First-principles data

W3TaMo2Al2 (space group Pmm2) was studied in r2SCAN, where its mean Ta–neighbor distance (14 nearest neighbors) equals 2.903 Å. TaNb2W3Al2 (space group C2) was studied in r2SCAN, where its mean Ta–neighbor distance (14 nearest neighbors) equals 2.950 Å and its mean Nb–neighbor distance (14 nearest neighbors) equals 2.952 Å. Within r2SCAN, Ta2WPt (space group Ama2) is found to have a mean Ta–neighbor distance (14 nearest neighbors) of 2.976 Å.